Calculated properties

Task: estimate the N12 result for Pd-site Pt (site 3 of 7) in orthorhombic Pd-Cu compound Pd₁₃Cu₃ [Amm2] (1 in 26) (remark: doubtful: it includes the strain energy of another functional's geometry).
Answer: energy of substitution -0.1 eV

Task: estimate the LDA result for N-site Te in 3R beta-CuCNS [R3m] (1 in 13) (remark: doubtful: it includes the strain energy of another functional's geometry).
Answer: energy of substitution 4.4 eV